DFT results

When Al2 Ba2 H11 Na1 [I4/mmm] is calculated with r2SCAN, the bulk modulus B_0 is 30 GPa. We ran r2SCAN on Co3 Zn5 [Cmmm] and found that its bulk modulus B_0 is 136 GPa. When Al2 Ge1 N4 Zn1 [I4̄2m] is calculated with r2SCAN, the bulk modulus B_0 is 200 GPa. We ran r2SCAN on Na1 O6 Sc1 Si2 [C2/c] and found that its bulk modulus B_0 is 112 GPa. We ran r2SCAN+U on FeGeO3 clinopyroxene [C2/c] and found that its bulk modulus B_0 is 125 GPa. When FeGeO3 (phase not stated) is measured, the bulk modulus is 90 GPa. When cubic elpasolite Cs₂LiLaBr₆ is calculated with r2SCAN+rVV10, the bulk modulus B_0 is 21 GPa. We ran r2SCAN on Mg1 O13 Te6 [R3̄] and found that its bulk modulus B_0 is 47 GPa. We ran r2SCAN on Ti2N2F [I4/mmm] and found that its bulk modulus B_0 is 223 GPa. When Gd5Y3O12 [I212121] is calculated with r2SCAN, the bulk modulus B_0 is 144 GPa. We ran r2SCAN+U on NiSiO3 [C2/c] and found that its bulk modulus B_0 is 125 GPa. When In1 O9 V3 [C2/c] is calculated with r2SCAN+U, the bulk modulus B_0 is 33 GPa. When Ge3 P4 [P4̄3m] is calculated with r2SCAN, the bulk modulus B_0 is 64 GPa. We ran r2SCAN on Ca3SbN [Pm-3m] and found that its bulk modulus B_0 is 63 GPa. When Sb2TeSe2 [C2/m] is calculated with r2SCAN+rVV10, the bulk modulus B_0 is 26 GPa. We ran r2SCAN on Ba4 Cl6 O1 [P6₃mc] and found that its bulk modulus B_0 is 33 GPa. When Cu2 Mn1 Si1 Te4 [I4̄2m] is calculated with r2SCAN, the bulk modulus B_0 is 54 GPa. When As1 Ge1 Se1 [Pnna] is calculated with r2SCAN+rVV10, the bulk modulus B_0 is 28 GPa. When Al2 Ca1 O4 [P2₁] is calculated with r2SCAN, the bulk modulus B_0 is 86 GPa. We ran r2SCAN on Br1 Ca4 F1 N2 [Pm] and found that its bulk modulus B_0 is 39 GPa. We ran r2SCAN on YGa3N4 [Cm] and found that its bulk modulus B_0 is 158 GPa. When Al1 Mn3 Sc2 [C2] is calculated with r2SCAN, the bulk modulus B_0 is 71 GPa. When As1 O3 Sc1 [R3m] is calculated with r2SCAN, the bulk modulus B_0 is 93 GPa. When Bi1 Sb3 Se6 [P2₁/m] is calculated with r2SCAN+rVV10, the bulk modulus B_0 is 30 GPa. When Al1 Sb1 Te1 Zn1 [R3m] is calculated with r2SCAN, the bulk modulus B_0 is 52 GPa. We ran r2SCAN+rVV10 on Ba4 Mg1 N6 Si2 [Fddd] and found that its bulk modulus B_0 is 85 GPa. We ran r2SCAN+rVV10 on Ba1 Te2 Tl2 [R3̄m] and found that its bulk modulus B_0 is 25 GPa. When antiperovskite Mn₃PtN [Pm3̄m] is calculated with r2SCAN, the bulk modulus B_0 is 140 GPa. When NaCaBN2 [I-4m2] is calculated with r2SCAN, the bulk modulus B_0 is 59 GPa. When Er2V2O7 [Fd-3m] is calculated with r2SCAN, the bulk modulus B_0 is 219 GPa. We ran r2SCAN on L10 TiGa [P4/mmm] and found that its bulk modulus B_0 is 128 GPa. We ran r2SCAN on LiHgPS4 [I-4] and found that its bulk modulus B_0 is 29 GPa. We ran r2SCAN on As1 Co1 Mn1 [Pnma] and found that its bulk modulus B_0 is 90 GPa.